DFT results

When orthorhombic CdK2SiTe4 in Fmm2 (under biaxial strain of +2.25% in the (010) plane, other dimensions fixed) is calculated with r2SCAN+rVV10, the hole mass (harmonic mean over directions) is 0.636 m_e, the energy relative to the unstrained cell is 5.549 meV/atom and the mean in-plane stress, positive in tension is 1.162 GPa.